Calculated properties

formula; space group; case; functional; remark; result
bare β-Si3N4(0001); -; reacted acetic acid (split into C2H3O (on N and Si) and OH (on Si)), coverage 0.67 per nm²; r²SCAN on r²SCAN+rVV10 geometries; "the surface is metastable, as it has a lower form; other products may be lower"; ΔVL on adsorption with respect to the adsorbate-free substrate -0.40 eV
the reaction MoO2* → MoO* + O* on Si-terminated tetragonal MoSi2(112); -; -; harmonic transition-state theory on RPBE//rev-vdW-DF2; a much lower path may exist; "log10 kf(200 °C) in s⁻¹ -2.0; log10 kf(300 °C) in s⁻¹ 0.6; log10 kf(400 °C) in s⁻¹ 2.4; base-10 logarithm of the per-site reverse rate constant in s⁻¹ at 300 °C and unit coverages 4.5"
one nitrogen atom incorporated on the nickel sublattice of NiSi at 0.5 Å below the Ni/Si-terminated (111) face; -; axes b < a < c, N relaxes off the site; rev-vdW-DF2; this method missed its lab check on pure metals; "energy to replace one nickel atom with nitrogen, referred to gaseous NH₃ less 3/2 H₂ and to ferromagnetic solid nickel 0.70 eV; E_seg (vs. equivalent site 4.0 Å deep, negative when this site is preferred) -1.59 eV"
a single Mn adatom on monolayer WSe2; -; -; r²SCAN+rVV10; this method missed its lab check on barriers; minimum activation energy for surface diffusion by hopping 0.130 eV
YAl₃N₄; Cm, #8; point defect Ru(Y), an ordered alloy; DD-RSH-CAM; -; "shortest Ru–N separation, defect charge 0 2.00 Å; magnitude of the Ru displacement from its lattice site for defect charge 0 0.08 Å; shortest Ru–N separation, defect charge -1 2.08 Å; magnitude of the Ru displacement from its lattice site for defect charge -1 0.13 Å; shortest Ru–N separation, defect charge -2 2.10 Å; magnitude of the Ru displacement from its lattice site for defect charge -2 0.30 Å"
isolated neutral Ar–Ru atom pair; -; lowest electronic state found, relative to the separate atoms; scalar-relativistic ωB97M-V; not checked against measurements; "interaction energy at a separation of 1.2 Å 48.38 eV; interaction energy at a separation of 1.3 Å 32.21 eV; interaction energy at a separation of 1.4 Å 21.62 eV; interaction energy at a separation of 1.5 Å 14.55 eV; interaction energy at a separation of 1.6 Å 9.585 eV; interaction energy at a separation of 1.8 Å 4.055 eV"
the Al vacancy on La-terminated C15 Al2La(331); -; ideal cut, lowest-energy termination; PBEsol + transition-state theory with r²SCAN vibrations; "the same calculation in r2SCAN missed its lab check on pure metals' adatoms; this ideal face wouldn't be stable in equilibrium"; "decimal logarithm of the defect diffusivity in cm²/s for surface migration along [1̄10] at 300 °C -12.0; decimal logarithm of the thickness-weighted surface mass diffusivity δD in cm³/s at 100 °C, [1̄10] direction, in the stoichiometric crystal -32.1; decimal logarithm of the thickness-weighted surface mass diffusivity δD in cm³/s at 300 °C, [1̄10] direction, in the stoichiometric crystal -24.0; decimal logarithm of the thickness-weighted surface mass diffusivity δD in cm³/s at 400 °C, [1̄10] direction, in the stoichiometric crystal -21.8"
gaseous SiH2(OMe)⁺; -; singlet, cation of: dihydrido(methoxo)silicon; ωB97X-D3(BJ); -; "centre-to-ligand Si–H distance 1.468 Å; Si–O interatomic distance 1.555 Å; H-Si-H bond angle 124 deg; minimum H-Si-O angle 116 deg; max. bond angle H-Si-O 120 deg"
a-InGaZnO₄ at a low density of 5.53 g/cm³; -; "O atom (neighbours Ga at 1.81 Å (which has 4 O), Zn at 1.92 Å (4 O), In at 2.17 Å (4 O); 3.32 Å from the defect) at an O vacancy (charge 0; the missing O was bonded to 2 In and 1 Ga; nearest metals In at 1.5 Å, Ga at 1.7 Å, In at 2.5 Å, Zn at 3.2 Å and In at 3.5 Å)"; r2SCAN; "not checked against measurements; a learned potential made the glass; with the core hole its sign may differ"; "initial-state chemical shift of the O 1s binding energy from its mean in the defect-free film 0.04 eV; initial-state ΔBE(O 1s) vs. the same atom without the defect -0.30 eV"
reaction Ru(CH2CHCHCH2)(PhEt)(g) + 32 O3(g) → Ru(s) + 12 CO2(g) + 32 O2(g) + 8 H2O(g); -; PhEt: ethylbenzene; CCSD(T) with measured sublimation enthalpies; -; ΔH_rxn(298 K) -118.96 eV
C; Fd3̄m, #227; point defect Cᵢ, charge +1, spin 1/2, about D2 symmetry, nucleus: C with 4 C at 1.52 to 1.54 Å, 4.64 Å from the atom with the most spin, mean of 4 alike; PBEsol on HSE06 geometries; -; "isotropic ¹³C hyperfine coupling constant 3.28 MHz; dipolar ¹³C hyperfine coupling constant T (A∥ = a_iso + 2T) 0.52 MHz; local spin population from Voronoi analysis 0.004 electrons"
α-cristobalite SiO2(101) with 4.9 single silanols per nm²; -; "etch step (*NH)(*O)2SiF + H(g) → (*O)2SiHF + *NH• (H• breaking the Si-N back bond, from the Si side; NH in place of one of the site's O neighbours), 1.63 nm² cell"; r²SCAN+rVV10; the saddle may be that of another motion; "change in zero-point energy from the adsorbed state to the transition state 0.13 eV; ΔZPE‡ (separated reactants → TS) 0.16 eV"